With DFT-PBEsol, we obtain for CuCrO$_{2}$ in C2/m (+2.4% uniaxial strain along [001]) an electron band mass of 0.90 m₀.

Calculations on Ga$_{3}$Al$_{3}$P$_{2}$As$_{4}$ in P3m1 (+1.12% shear strain between [1-100] and [0001]) with DFT-PBE (remark: doubtful) yield an electron band mass of 0.11 m₀.

Calculations on BaCaZr$_{2}$O$_{6}$ in I$\bar{4}$2m (on the lattice of BaSrZr2O6) with DFT (r2SCAN) yield an electron band mass of 0.90 m₀.

Calculations on MgZnHf$_{2}$O$_{6}$ in R3 with DFT (r2SCAN) yield an electron band mass of 0.44 m₀.

With revPBE+D3(BJ), we obtain for KNaMgF$_{4}$ in I4mm an electron band mass of 0.57 m₀.

With GFN1-xTB (tight binding), we obtain for WSeS in P$\bar{6}$m2 (-1.5% uniaxial strain along [11-20]) (remark: doubtful) an electron band mass of 0.79 m₀.

Calculations on B$_{2}$NP in P$\bar{6}$m2 with rSCAN yield an electron band mass of 0.13 m₀.

With DFT-PBEsol, we obtain for Ga2AlP2As in P3m1 an electron band mass of 0.10 m₀.

Calculations on YGaN$_{2}$ in R$\bar{3}$m (on the lattice of ScGaN2) with TPSS yield an electron band mass of 0.37 m₀.

With DFT (LDA), we obtain for half-Heusler HfPtSn an electron band mass of 0.75 m₀.

With vdW-DF-C09, we obtain for Ba$_{2}$AlTaO$_{6}$ in P4/mmm (+2% biaxial strain in the (100) plane) an electron band mass of 0.41 m₀.

Calculations on ScInN$_{2}$ in P4/mmm with mBJ (remark: doubtful) yield an electron band mass of 0.50 m₀.

Calculations on KTlF$_{4}$ in I4/mcm with PBEsol+D3(BJ) yield an electron band mass of 0.70 m₀.

With MS2, we obtain for 1T-SnSSe (-0.75% biaxial strain in the (0001) plane) an electron band mass of 0.34 m₀.

Calculations on MgZnO$_{2}$ in P3m1 (+1.5% biaxial strain in the (0001) plane) with mBJ yield an electron band mass of 0.43 m₀.

Calculations on Al$_{4}$PAs$_{3}$ in Cc with DFT (LDA) (remark: doubtful) yield an electron band mass of 0.32 m₀.

With LAK, we obtain for a 2D sheet of MoW$_{3}$O$_{8}$ an electron band mass of 0.42 m₀.

With DFT-PBEsol, we obtain for Ga$_{4}$Al$_{2}$P$_{3}$As$_{3}$ in P3m1 (+1% uniaxial strain along [11-20]) an electron band mass of 0.12 m₀.

With DFT-PBEsol, we obtain for HfZrO4 in Pc (+1.6% biaxial strain in the (001) plane, other dimensions held) an electron band mass of 2.15 m₀.

Calculations on K2GeF6 in P-3m1 (-0.75% uniaxial strain along [0001]) with DFT (r2SCAN) yield an electron band mass of 0.69 m₀.

With DFT (r2SCAN), we obtain for Mg$_{2}$ScGa$_{3}$O$_{8}$ in Cm (+1.5% biaxial strain in the (001) plane) an electron band mass of 0.31 m₀.

With LDA+U, we obtain for rhodochrosite (manganese carbonate) (biaxial ε_∥ = -0.5%, (10-10) plane) an electron band mass of 1.23 m₀.

With r²SCAN+D3(BJ), we obtain for Ga$_{4}$AlAs$_{5}$ in I$\bar{4}$ an electron band mass of 0.07 m₀.

Calculations on K$_{2}$LiVS$_{4}$ in Fddd with DFT (r2SCAN) yield an electron band mass of 1.72 m₀.

Calculations on cubic HfO2 in Fm-3m with DFT-PBEsol yield an electron band mass of 0.80 m₀.

Calculations on HgBr in I4/mmm with r²SCAN+D3(BJ) yield an electron band mass of 0.35 m₀.

Calculations on Al3P2As in P3m1 with DFT-PBEsol yield an electron band mass of 0.32 m₀.

Calculations on BaSrZr$_{2}$O$_{6}$ in P4/mmm (at 4.5 GPa) with optB88-vdW yield an electron band mass of 0.50 m₀.

With rev-vdW-DF2, we obtain for ZnSnO$_{2}$ in P4mm an electron band mass of 0.34 m₀.

With revTPSS, we obtain for MnSiCO in Cm (-0.75% biaxial strain in the (001) plane) an electron band mass of 1.28 m₀.

With DFT-PBEsol, we obtain for Na2TaNbO6 in R3 (at 4 GPa) an electron band mass of 0.62 m₀.

With GLLB-SC, we obtain for a sheet of Sb8Se6Te5S (+3% biaxial strain in its plane) an electron band mass of 0.32 m₀.